| Crystal | Symmetry | System | Functional | Remark | Result |
|---|---|---|---|---|---|
| hydroxylated m-HfO₂(-111) with 2.3 terminal and 2.3 bridging OH groups per nm² | - | band of the Hf-O stretch of O bonded to two Hf and Ru (the lower in wavenumber of 2 such; one mode per cell) at the reacting site after the step O-H* + RuCp2 → O-Ru(C5H5)* + CpH, 1.3 nm² per periodic cell | rev-vdW-DF2 | not checked against measurements; the product may have lower forms; less sure, as it couples to atoms that were held | integrated IR absorption intensity per cell, polarised along the surface normal 0.2 km/mol |
| (NH₂ + H)/Si(100)-(2×1) (one pair per dimer, all NH₂ on one side of the row) | - | Si atom (bonded to 3 Cl and Si, and to N of the surface) of intact adsorbed Si2Cl6, surface concentration Γ = 0.85 nm⁻² | HSE06 ΔSCF on r2SCAN+rVV10 geometries | not checked against measurements | Si 2p3/2 BE shift (reference: Si attached to Si and 3 Cl in Si₂Cl₆ vapor) -2.42 eV |
| α-cristobalite SiO2(101) with 4.9 single silanols per nm² | - | reaction Ga-O-H* + TiCl4 → Ga-O-TiCl3* + HCl (next cycle's ligand exchange; following O-H* + GaMe3 → O-GaMe2* + CH4 and then O-GaMe2* + H2O → O-GaMe(OH)* + CH4 and then O-GaMe(OH)* + H2O → O-Ga(OH)2* + CH4; the grafted Ga is bonded to one O and one OH of the surface), 1.63 nm² cell | r2SCAN+rVV10 | the starting surface has a lower form | TS bond length of the new H-Cl bond 1.58 Å; TS bond length of the new Ti-O bond 1.85 Å; saddle-point distance R(O···H) of the bond broken in the reaction 1.18 Å; saddle-point distance R(Ti···Cl) of the bond broken in the reaction 3.08 Å; lower bound on the imaginary barrier frequency ω‡ 346 cm⁻¹ |
| H/Ge(110) at a coverage of one H on every top-layer Ge atom | - | etch step (*Ge)(*GeH)2Ge• + CF3I(g) → (*Ge)(*GeH)2GeI + CF3(g) (the dangling bond taking I from CF3I), A_cell = 1.36 nm² | r2SCAN+rVV10 | - | final-state length of the newly formed Ge–I bond 2.57 Å |
| H/Si₀.₅Ge₀.₅(100)-(2×1) at a coverage of one H on each dimer atom | - | etch step (*Si)2(*SiH)Ge(OH) + H2O(g) + H2O(g) → (*Si)2Ge(OH)2 + *SiH2 + H2O(g) (H2O breaking the Ge-Si dimer bond, with a second H2O as the proton's relay), Ge site with initial bond lengths Ge-O 1.81 Å and Ge-Si 2.40, 2.41, 2.46 Å, breaking the 2.46 Å bond, 1.22 nm² cell | r2SCAN+rVV10 | one random arrangement of the alloy | zero-point contribution to the pre-reaction co-adsorption energy of the two molecules 0.20 eV; zero-point correction ΔE_ZPE to the energy of reaction from isolated reactants to isolated products 0.00 eV |
| β-Si₃N₄(10-10) with a mixed termination of 4.5 NH₂ nm⁻² and 4.5 NH nm⁻² | - | etch step (*N)3SiF + HCl(g) → (*N)2SiClF + *NH (HCl breaking the Si-N back bond), A_cell = 1.32 nm² | HSE06-D3(BJ)//r2SCAN+rVV10 with a ωB97M-V cluster correction | not checked against measurements; a proton is already shared or passed in the adsorbed state | energy change on adsorption of the intact reactant (negative if bound) -1.29 eV |
| α-Al2O3 | R-3c | C on O's site next to interstitial H, net spin 1 μB at charge +2 and 0 μB at charge +1, in a metastable form at charge +2 | HSE06 hybrid DFT | one charge is never the lowest (negative U); such energies were too low in their lab check | vertical photoluminescence energy for electron capture at charge +2 4.21 eV; vertical absorption energy for exciting an electron from the defect at charge +1 to the conduction band 7.90 eV; vertical PL energy, valence band hole captured by the defect at q = +1 0.22 eV; vertical hole photoionization energy of the defect in charge state +2 3.90 eV |
| V_O in a-Ga-Sn-Zn-O (Ga:Sn:Zn = 1:2:4) | - | EF at the CBM, referenced to ½O₂ | HSE06 (relaxed in HSE06) | a learned potential made the glass; not checked against measurements | standard deviation of the site-dependent formation energy for the charge state q = +2 0.87 eV |
| V₃Si | Pm-3n, no. 223 | V lattice sites left vacant at random, Mott two-current model, 6.2 in every 100 lattice sites, equivalent to 8% of V sites, spins initialized ferromagnetically, lattice vibrations neglected, direction-averaged | LDA + Kubo-Greenwood on PBEsol geometries | spin mixing could raise it | electrical resistivity in the T → 0 limit 104 μΩ-cm; ρ_res/c (c = defect concentration) 17 μΩ cm per % of sites |
| CoO (bulk) | Fm-3m | etch reaction CoO(s) + 2 CF3COOH(g) → Co(CF3COO)2(g) + H2O(g) | RPBE//r2SCAN+rVV10 | only r2SCAN+rVV10 has a lab check's verdict | ΔE_overall per atom removed 0.23 eV |
| clean Rh(111) surface | - | Cl atom (bonded to W, and to 2 Rh of the surface; Cl-W 2.59 Å, Cl-surface Rh 2.49 to 2.52 Å) of intact adsorbed WOCl4, surface concentration Γ = 1.01 nm⁻² | PBEsol ΔSCF on r2SCAN+rVV10 geometries | its lab check passed, but had no case like this; partly dissociated, with a bond stretched by over 18%; at best metastable, as a reacted form is lower | Cl 2p3/2 core-level binding energy relative to EF (calibrated against one experimental peak) 198.85 eV |
| NbC | Fm-3m, no. 225 | Sb diffusing by the vacancy mechanism, replacing niobium, with a niobium-site vacancy as its partner | r2SCAN meta-GGA | not checked against measurements | binding energy of the solute–vacancy pair (positive values mean binding) 0.09 eV |
| diffusion of B atoms along the Σ5 (310) symmetric tilt grain boundary ([001] tilt axis) in bcc Mo | - | - | r2SCAN meta-GGA | this method missed its lab check | Q = E_f + Em along [001] (E_f = 0 if no defect must form) 2.20 eV; Q = E_f + Em along [1-30] (E_f = 0 if no defect must form) 2.20 eV; minimum activation energy over directions, referenced to bulk diffusion 0.92 eV; Qgb,min − Q_bulk + E_seg -2.45 eV |
| hexagonal La₂O₃ | P-3m1, no. 164 | Ti atom occupying a La lattice site (Ti(La)), total spin moment of 1 μB in the +2 charge state and 0 μB in the +1 charge state | HSE06 hybrid DFT | the host also self-traps holes; such energies were too low in their lab check | vertical hole photoionization energy of the defect in charge state +2 1.72 eV |
| (01-12) InF₃ | - | ligand transfer F* + Ga(CH3)3 → CH3* + GaF(CH3)2, which hands CH3 to a top In atom (originally bonded to 6 F), 1.17 nm² slab cell | r2SCAN+rVV10 | the saddle may be that of another motion | r(C-In) at the TS, bond formed 2.16 Å; r(Ga-F) at the TS, bond formed 1.93 Å; gallium-carbon distance in the transition-state geometry, for the bond that breaks 2.97 Å; lower-bound estimate of the imaginary harmonic frequency at the transition state 56 cm⁻¹ |
| a-In–Ga–Zn–O with cation ratio In:Ga:Zn = 1:1:2 | - | In atom (bonded to 5 O; 2.96 Å from the defect) at an O vacancy with one H 3.1 Å away (charge -1; as H on metal; the missing O was bonded to 2 Ga and 1 Zn; the metals nearest to the vacant site are In at 1.8 Å, Zn at 2.1 Å, Ga at 2.7 Å, In at 3.0 Å and Ga at 3.1 Å) | r2SCAN meta-GGA | not checked against measurements; a learned potential made the glass; it may ionize in a larger cell; metals trap two of the electrons, and in HSE06 such forms are almost never as stable as charge +1; without the cell's charged background, about 0.2 eV higher per unit of positive charge; with the core hole its sign may differ | In 1s binding energy shift in the initial-state approximation, relative to the In mean in the pristine film -0.64 eV; initial-state In 1s core-level binding energy shift relative to the same atom in the defect-free structure -0.12 eV |